At the rev-vdW-DF2 level, *AlCl4 → *AlCl3 + *Cl on the Al/Ir-terminated IrAl(110) facet (remark: this method missed its lab check; an earlier saddle may be higher) shows an energy barrier for the surface reaction from the adsorbed initial state of 0.22 eV. According to ωB97M-V/SMD//B3LYP-D4, the aqueous cleavage of the Si-N bond of Si(NH2)3-N(SiH3)2 (a cluster model of silicon nitride) by water (helped by NH4⁺) (3 additional explicit H₂O, etchant at 1 mol L⁻¹, associative reaction path) (remark: this method missed its lab check; probably overstates the barrier, as another protonated group would leave first; another path, with a much lower barrier, may be taken instead; ωB97M-V's Si-N barriers are far below those from measured etch rates) has a maximum Gibbs energy rise from the reactants or any minimum to a later transition state at 25 °C of 81.2 kJ/mol and a log₁₀(k_TST/s⁻¹) per bond (25 °C, [etchant] = 1 M) of -1.4. According to r²SCAN with HSE06 band edges, Pt incorporated on the Cu sublattice in Cu2O [Pn-3m, No. 224] (at the chemical-potential limit giving the lowest formation energy, Δμ(Pt) = -0.71 eV, Δμ(Cu) = 0 eV (elemental references)) (remark: not converged with the cell's size; not checked against measurements) has a defect formation energy ΔH_D,q (q = +1, E_F = E_V) of 0.85 eV. At the r²SCAN+rVV10 level, the reaction O-H* + O-SiH2Cl* → (O)2SiH2* + HCl (later ligand exchange; following O-H* + SiH2Cl2 → O-SiH2Cl* + HCl; the grafted Si is bonded to one O of the surface) on a-InGaZnO4 with 6.9 OH/nm² (periodic surface cell, 1.16 nm²) (remark: may be largely strain; one patch of a glass that a learned potential made) shows a d(Si-O) of the new bond, product of 1.63 Å. According to HSE06 ΔSCF on r²SCAN geometries, a Si–H defect pair (Si_Ga–H_i) in monoclinic Ga2O3 (charge 0, on the Ga site with 4 O at 1.84 to 1.87 Å, atom: Ga with 1 H at 1.74 Å and 4 O at 1.86 to 1.93 Å, 1.7 Å from the defect) (remark: such values missed their lab check, which had only other elements) has a Ga 2p BE shift referenced to the same crystallographic site in the pristine host of -0.24 eV and a Ga 2p core-level binding energy shift relative to the average over Ga sites in the perfect crystal of -0.19 eV. At the r²SCAN + Boltzmann transport level, bcc Mo(100) with a single N adatom per supercell (159 Å² surface supercell) (remark: this method missed its lab check; the bare face reconstructs in this cell) shows a complement of the specularity parameter, 1 - p (0 for specular scattering) of 0.735, a one surface's contribution to (ρ − ρ_0)d in a thick film of 9.40 μΩ cm nm, a diffuse scattering cross section per defect of 16.0 Å² and a resistivity-thickness product increment from surface defects, per unit areal density (1 nm⁻²), referenced to the clean surface of 2.04 μΩ cm nm. At the transition-state theory with Eckart tunneling on ωB97M-V//ωB97X-D3(BJ) level, the reaction IrCl(CO)3(g) + SiH4(g) → Ir(SiH3)(CO)3(g) + HCl(g) (remark: not checked against measurements) shows a log10 of the per-collision reaction probability at 100 °C in the high-pressure limit of -13.2, a log10 of the per-collision reaction probability at 200 °C in the high-pressure limit of -11.2, a log10 of the per-collision reaction probability at 300 °C in the high-pressure limit of -9.9 and a log10 of the per-collision reaction probability at 400 °C in the high-pressure limit of -9.0. According to r²SCAN-D4//PBE0-D3(BJ), the gas-phase reaction SnH3(iPr) → SnH2 + C3H8 (remark: not checked against measurements) has a ΔH(298 K) of reaction of 55.9 kJ/mol. At the ωB97M-V//ωB97X-D3(BJ) level, the gas-phase dissociative ionization e⁻ + ZnMeEt → ZnEt⁺ + CH3 + 2 e⁻ (remark: not checked against measurements) shows an E_th (thermochemical, 0 K) of 10.09 eV. According to r²SCAN+rVV10, a C atom (in C8H20HfO4; bonded to 2 H, O and C; C-O 1.45 Å, C-C 1.51 Å) of reacted Hf(OEt)4 (split into C6H15HfO3 (on O) and C2H5O (on Si)) on a-SiO2 (4.1 OH/nm²) (coverage 0.34 × 10¹⁴ cm⁻²) (remark: one small patch, and a learned potential made the glass; the surface is metastable, as it has a lower form; other products may be lower) has a C-H bond distance of 1.09 Å and a height h above the top non-H atom of the adsorbate-free slab of 0.5 Å. At the HISS level, a Si dangling bond back-bonded to three N atoms near the interface of Si3N4 on the polar faces of Al0.25Ga0.75N (5.1 Å into the amorphous Si3N4 from interface 2, the N face, (000-1), of Al0.25Ga0.75N against Si3N4, total charge 0, reaction: Si• + H2 → Si-H + H) (remark: one path at one site in one model; not checked against measurements) shows an E_a,fwd of 0.44 eV, a reverse barrier of 0.20 eV and a reaction energy, ΔE of 0.24 eV. According to PBE0-D3(BJ)//ωB97X-D3(BJ), the gas-phase dissociative electron attachment e⁻ + RuH2F → RuH2 + F⁻ (remark: not checked against measurements; a species has a lower, rearranged form) has an E_th (thermochemical, 0 K) of 0.84 eV.